[LAK] Sb5As3 (R3m) (remark: doubtful: it includes the strain energy of another functional's geometry): alloy formation energy referenced to the R-3m phases of antimony and arsenic = 14.26 meV per atom
[LDA] Sb3As (R3m) (remark: doubtful: the cell and its end members may not have kept one structure): alloy formation energy referenced to the R-3m phases of antimony and arsenic = 6.865 meV per atom